Calculated properties

formula, system, functional, remark, result
AlN, "B on the Al site next to the N self-interstitial (B_Al–N_i), charge -1, Cs symmetry, local vibrational mode: the 2nd highest of 3", HSE06 at r2SCAN's lattice, -, harmonic frequency ω 1004 cm^-1
"SH/H-terminated Ge(100)-(2×1) (one of each per dimer, all SH on the same side of the dimer row)", "band of the bend of GeH bonded to three Ge (2 modes per cell) at the reacting site before the step S-H* + MoO2Cl2 → S-MoO2Cl* + HCl, lateral cell size 1.3 nm²", rev-vdW-DF2, not checked against measurements, out-of-plane IR intensity per cell 0.1 km/mol
W(NH2)Cl5 + NH3 → W(NH2)2Cl4 + HCl (gas-phase protonolysis), -, PW6B95-D3(BJ)//ωB97X-D3(BJ), the same calculation in ωB97M-V missed its lab check on activation energies, ΔH‡(298 K) relative to separated reactants on the singlet surface 37.1 kJ mol⁻¹
interstitial F in amorphous In-Zn oxide (In:Zn = 1:3), -, HISS, a learned potential made the glass; not checked against measurements; a lower hop is often missed; one hop doesn't show how mobile it is, "σ over sites of the minimum single-hop migration barrier, F at q = -1 0.38 eV"